Crystal & Symmetry & Case & Theory & Result \\
\hline
TiTa$_2$C$_2$Si & P$\bar{3}$m1, No. 164 & - & MACE-MPA-0 (machine-learned potential) & lowest ω$_{opt}$(Γ) (< 0 if imaginary) 40.39 cm⁻¹ \\
1T-platinum ditelluride & - & (10$\bar{1}$0) biaxial strain, ε = -2% & rev-vdW-DF2 & lowest ω$_{opt}$(Γ) (< 0 if imaginary) 100.5 cm⁻¹ \\
Pd-Cu compound Pd$_3$Cu & I4/mmm, No. 139 & - & MACE-MPA-0 (machine-learned potential) & lowest ω$_{opt}$(Γ) (< 0 if imaginary) 118.6 cm⁻¹ \\
SiGe & P3m1, No. 156 & ε_[11$\bar{2}$0] = +1.2%, uniaxial & PBEsol & lowest ω$_{opt}$(Γ) (< 0 if imaginary) 53.31 cm⁻¹ \\
barium tin ruthenium oxide (BaSnRu$_2$O$_6$) & P4/mmm, No. 123 & - & SevenNet-l3i5 (machine-learned potential) & lowest ω$_{opt}$(Γ) (< 0 if imaginary) -56.86 cm⁻¹ \\
potassium selenide & P6$_3$/mmc, No. 194 & at a pressure of 0.5 GPa & PBE & lowest ω$_{opt}$(Γ) (< 0 if imaginary) 30.27 cm⁻¹ \\
Hg3STe2 & P3m1 & +1.5% uniaxial strain along [0001] & PET-OMAD-S (machine-learned potential) & lowest ω$_{opt}$(Γ) (< 0 if imaginary) 15.19 cm⁻¹ \\
strontium magnesium telluride (SrMgTe$_4$) & P2$_1$/c, No. 14 & - & PBE & lowest ω$_{opt}$(Γ) (< 0 if imaginary) 20.12 cm⁻¹ \\
Na$_2$Mg$_2$CS & P4mm, No. 99 & - & PBEsol & lowest ω$_{opt}$(Γ) (< 0 if imaginary) 58.38 cm⁻¹ \\
CaSn2Sb2 & P-3m1 & - & PBE & lowest ω$_{opt}$(Γ) (< 0 if imaginary) 35.49 cm⁻¹ \\
InGa2Sb3 & P3m1 & - & r2SCAN & lowest ω$_{opt}$(Γ) (< 0 if imaginary) 35.38 cm⁻¹ \\
potassium cadmium antimonide (KCdSb) & P4/nmm, No. 129 & (001) biaxial strain, ε = -1% & PET-MAD-S 1.6 (machine-learned potential) & lowest ω$_{opt}$(Γ) (< 0 if imaginary) 49.64 cm⁻¹ \\
magnesium zinc oxide (MgZnO$_2$) & R3m, No. 160 & - & AM05 & lowest ω$_{opt}$(Γ) (< 0 if imaginary) 106.6 cm⁻¹ \\
FeSeS & Pmn2$_1$, No. 31 & - & PBE & lowest ω$_{opt}$(Γ) (< 0 if imaginary) 150.0 cm⁻¹ \\
rhombohedral BiAlO$_3$ & R3c, No. 161 & at a pressure of 2.5 GPa & PBEsol & lowest ω$_{opt}$(Γ) (< 0 if imaginary) 83.76 cm⁻¹ \\
antimony triiodide & - & sheet & LDA & lowest ω$_{opt}$(Γ) (< 0 if imaginary) 30.52 cm⁻¹ \\
In$_5$AlN$_4$As$_2$ & Cm, No. 8 & - & PET-OMAD-S (machine-learned potential) & lowest ω$_{opt}$(Γ) (< 0 if imaginary) 61.02 cm⁻¹ \\
Cu2O & Pn-3m & +1.5% biaxial strain in the (001) plane & rigid-ion Morse (force field) & lowest ω$_{opt}$(Γ) (< 0 if imaginary) -50.26 cm⁻¹ \\
D022 vanadium trialuminide & - & - & PET-MAD-S 1.6 (machine-learned potential) & lowest ω$_{opt}$(Γ) (< 0 if imaginary) 252.4 cm⁻¹ \\
copper aluminum gallium sulfide (Cu$_2$AlGaS$_4$) & I$\bar{4}$, No. 82 & -3% biaxial strain in (001), no Poisson relaxation & PBE & lowest ω$_{opt}$(Γ) (< 0 if imaginary) 77.13 cm⁻¹; mean high-frequency relative permittivity 7.487; n$_∞$ (orientational average) 2.736 \\
tin silicide (SnSi$_3$) & P$\bar{4}$m2, No. 115 & (001) biaxial strain, ε = -1.5% & LDA & lowest ω$_{opt}$(Γ) (< 0 if imaginary) 86.81 cm⁻¹ \\
Cd3MgZn2O6 & P31m & +1% uniaxial strain along [11-20] & MACE-MPA-0 (machine-learned potential) & lowest ω$_{opt}$(Γ) (< 0 if imaginary) 71.67 cm⁻¹ \\
Ga$_2$TeSe & R3m, No. 160 & - & SevenNet-0+D3(BJ) (machine-learned potential) & lowest ω$_{opt}$(Γ) (< 0 if imaginary) 36.55 cm⁻¹ \\
LiCaSn2 & F-43m & - & RPBE & lowest ω$_{opt}$(Γ) (< 0 if imaginary) 72.63 cm⁻¹ \\